{"formula": "magnesium hafnate (MgHfO3)", "sg": "R-3", "case": "(10-11) facet, 8.7 Å film", "xc": "LDA", "electron affinity (EA) [eV]": 3.1}
{"formula": "InGeS3", "case": "neutral In vacancy in a sheet, 30-atom cell, from the pure elements", "xc": "r2SCAN+D3(BJ)-ATM", "ΔE_f [eV]": 2.0}
{"formula": "Hf2N2Se", "sg": "P6_3/mmc", "case": "(11-20) facet, 5.4 Å film", "xc": "HSE06", "ionization energy [eV]": 6.7}
{"formula": "Cd5HgS3SeTe2", "sg": "Cm", "xc": "Stillinger-Weber (force field)", "G_VRH [GPa]": 27.76, "Hill-averaged Young's modulus [GPa]": 70.81, "highest phonon frequency at q = 0 for the cell used in the calculation [1/cm]": 359.0, "mixing energy relative to Cd5HgS3Te3 and Cd5HgS3Se3 in the Cm structure [meV atom⁻¹]": -4.947, "Poisson's ratio ν_H in the Hill approximation": 0.276, "longitudinal acoustic velocity (polycrystalline average) [km/s]": 3.905}